At the r²SCAN level, an O atom (bonded to 1 In, 1 Ga and 2 Zn; 2.99 Å from the defect) at an O vacancy holding one H (charge -1; as H on metal; the missing O was bonded to 2 In and 2 Zn; nearest metals Zn at 1.6 Å, Zn at 2.2 Å, In at 2.3 Å, In at 2.6 Å and Zn at 3.1 Å) in amorphous form of InGaZnO4 (remark: such values missed their lab check; a learned potential made the glass; it may ionize in a larger cell; metals trap two of the electrons, and in HSE06 such forms are almost never as stable as charge +1; includes a lasting rearrangement of the glass) shows a ¹⁷O NMR quadrupolar coupling parameter C_Q of -3.12 MHz and a quadrupole asymmetry parameter η of 0.66.